Task: estimate the hybrid DFT (HSE06) result for ilmenite lithium niobate (+0.75% uniaxial strain along [1-100]).
Answer: calculated smallest direct gap 5.590 eV, E(ε) − E(0) 0.238 meV/atom and uniaxial stress (tension positive) 1.166 GPa
In the lab, unstrained LiNbO3 (R3c) shows a smallest direct gap of 3.9 eV (single crystal, 298 K, direct transition).

Q: What does BEEF-vdW give for RuNiCu₃Al₅ (space group P4mm)?
A: The ΔH_f is -0.42 eV per atom.

Q: What does DFT (PBEsol) give for Ni₇Zn₃ (space group C2/m) (spins ferromagnetic)?
A: The ΔH_f is -0.15 eV per atom.

Q: What does DFT (PBEsol) give for CeCuHf₂N₄ (space group Cmcm)?
A: The volume is 12.0 A^3/atom.